CuNi2Ti (space group P4/mmm, #123), neutral Ti-on-Ni antisite defect, 32-atom host supercell, chemical potentials taken from the elemental phases
functional: r²SCAN+rVV10
formation energy: 1.28 eV

Bi4V2O11 (space group P-1), neutral O interstitial, 34-atom cell, from the pure elements
functional: r²SCAN
formation energy: 0.69 eV

Ti3NbGe5Si3 (space group P2), neutral Nb-on-Ge antisite (next to 8 Ge, 2 Nb, 1 Si and 3 Ti), 36-atom cell, from the pure elements
functional: WC
remark: doubtful: it includes the strain energy of another functional's geometry
formation energy: 1.44 eV

NbZr4CN4 (space group R-3m, #166), neutral C-on-N antisite defect (next to 6 Zr), 30-atom host supercell, chemical potentials taken from the elemental phases
functional: GGA-PBEsol
remark: doubtful: it relaxed to a cell whose proportions differ from the given one's by over 8%
formation energy: 1.89 eV

hollandite Cr4KO8, neutral missing Cr atom, 26-atom host supercell, chemical potentials taken from the elemental phases
functional: SOGGA
remark: doubtful: it includes the strain energy of another functional's geometry
formation energy: 5.28 eV

Al4GaP4As (space group Cm, #8), neutral Al-on-P antisite defect (site 2 of 4), 30-atom host supercell, chemical potentials taken from the elemental phases
functional: SevenNet-0 (machine-learned potential)
formation energy: 2.83 eV

SnAgPd2 (space group P4/mmm, #123), neutral Pd-on-Sn antisite defect, 32-atom host supercell, chemical potentials taken from the elemental phases
functional: optB88-vdW
remark: doubtful: it includes the strain energy of another functional's geometry
formation energy: -0.66 eV

CaTaGe (space group P4/nmm), neutral Ta vacancy, 24-atom cell, from the pure elements
functional: HSE
remark: doubtful: it includes the strain energy of another functional's geometry
formation energy: 2.95 eV

AuCuSn2 (space group P1), neutral Sn interstitial, 24-atom cell, from the pure elements
functional: WC
remark: doubtful: it includes the strain energy of another functional's geometry
formation energy: 0.98 eV

LiRhSe2 (space group P-3m1), neutral Ar interstitial, 36-atom cell, from the pure elements
functional: HSE
remark: doubtful: it includes the strain energy of another functional's geometry
formation energy: 4.63 eV

PdLaMg (space group P-62m, #189), neutral La-on-Mg antisite defect, 27-atom host supercell, chemical potentials taken from the elemental phases
functional: TM
remark: doubtful: it includes the strain energy of another functional's geometry
formation energy: 0.53 eV

cotunnite-type CaH2, neutral missing Ca atom, Ca-rich case, periodic cell with 24 atoms
functional: WC
formation energy: 4.16 eV

KLaSiSe4 (space group P21), neutral La vacancy, 28-atom cell, from the pure elements
functional: optB88-vdW
remark: doubtful: it includes the strain energy of another functional's geometry
formation energy: 7.82 eV

Ga2AlP3 (space group P-4m2), neutral Ga vacancy (site 2 of 3), 48-atom cell, from the pure elements
functional: SevenNet-l3i5+D3(BJ) (machine-learned potential)
formation energy: 3.10 eV

TiNbCSn (space group P-3m1, #164), neutral Nb-on-Ti antisite defect, 32-atom host supercell, chemical potentials taken from the elemental phases
functional: GGA-PBEsol
formation energy: 0.58 eV

Ti8C3N2 (space group C2/m, #12), neutral missing C atom (site 1 of 2), 26-atom host supercell, chemical potentials taken from the elemental phases
functional: PET-MAD-S 1.6 (machine-learned potential)
formation energy: 2.62 eV

NiMnCa3O6 (space group R-3c, #167), neutral missing Mn atom, 44-atom host supercell, chemical potentials taken from the elemental phases
functional: r²SCAN
remark: not the ground state
formation energy: 9.40 eV

Ni5Nb (space group F-43m, #216), neutral missing Ni atom (6-fold site), Nb-rich case, periodic cell with 24 atoms
functional: HSE
remark: doubtful: it includes the strain energy of another functional's geometry
formation energy: 1.21 eV

Pt3Y7 (space group P63mc, #186), neutral H interstitial defect, Pt-rich case, periodic cell with 40 atoms
functional: HSE
remark: doubtful: it includes the strain energy of another functional's geometry
formation energy: -1.34 eV

In9Au4Pd11 (space group Cmmm, #65), neutral missing In atom (10-fold site), 48-atom host supercell, chemical potentials taken from the elemental phases
functional: r²SCAN
formation energy: 1.07 eV

TaNb3VN5 (space group P3m1), neutral Nb vacancy (site 3 of 3), 40-atom cell, from the pure elements
functional: PET-OMAD-S (machine-learned potential)
formation energy: 3.01 eV

ScY2N3 (space group Cmc21, #36), neutral H interstitial defect, 36-atom host supercell, chemical potentials taken from the elemental phases
functional: mBEEF
remark: doubtful: it includes the strain energy of another functional's geometry
formation energy: 1.26 eV

Co2ScC (space group P6222, #180), neutral missing C atom, 36-atom host supercell, chemical potentials taken from the elemental phases
functional: GGA-PBEsol
formation energy: 2.04 eV

AlV15 (space group Pm-3m, #221), neutral B interstitial defect, V-rich case, periodic cell with 32 atoms
functional: DFT-LDA
remark: doubtful: it includes the strain energy of another functional's geometry
formation energy: -0.03 eV

Sn2Pd3S2 (space group I213, #199), neutral missing Sn atom, 28-atom host supercell, chemical potentials taken from the elemental phases
functional: GGA-PBEsol
remark: doubtful: this method may have relaxed the cell to another structure than the given one
formation energy: 1.57 eV

In3PSb2 (space group P3m1, #156), neutral missing In atom (site 5 of 6), 36-atom host supercell, chemical potentials taken from the elemental phases
functional: DFT-LDA
remark: doubtful: it includes the strain energy of another functional's geometry
formation energy: 2.77 eV

Al6Cu2Ni3Co (space group Amm2, #38), neutral missing Ni atom (site 1 of 3), 24-atom host supercell, chemical potentials taken from the elemental phases
functional: BLYP
remark: doubtful: it includes the strain energy of another functional's geometry
formation energy: 0.68 eV

Pb3Zn2S2Te3 (space group Cm), neutral Te vacancy (site 2 of 3), 30-atom cell, from the pure elements
functional: GGA-PBEsol
formation energy: 1.14 eV

AlNb2 (space group I4/mcm, #140), neutral missing Al atom, Nb-rich case, periodic cell with 24 atoms
functional: HSE
remark: doubtful: it includes the strain energy of another functional's geometry
formation energy: 2.79 eV

Bi4GaCa2 (space group I4/mmm, #139), neutral Bi-on-Ca antisite defect, 28-atom host supercell, chemical potentials taken from the elemental phases
functional: HSE
remark: doubtful: it includes the strain energy of another functional's geometry
formation energy: 2.62 eV

Cu4IrNb (space group F-43m, #216), neutral Nb-on-Cu antisite defect, 24-atom host supercell, chemical potentials taken from the elemental phases
functional: SCAN+rVV10
remark: doubtful: it includes the strain energy of another functional's geometry
formation energy: 1.44 eV

InSrP (space group P3m1, #156), neutral missing In atom, 27-atom host supercell, chemical potentials taken from the elemental phases
functional: HSE
remark: doubtful: it includes the strain energy of another functional's geometry
formation energy: 1.74 eV